AM05 run on (0001)-oriented CrSi2-type TaGe2 surface, 6.7 Å film finished: electron work function = 4.2 eV
PBE+D3(BJ) run on TaMoS2Se2 [P3m1], neutral Se-on-Mo antisite defect, 24-atom cell finished: average outward displacement of the defect's nearest neighbors = 0.109 Å, maximum change in position of a host atom = 0.216 Å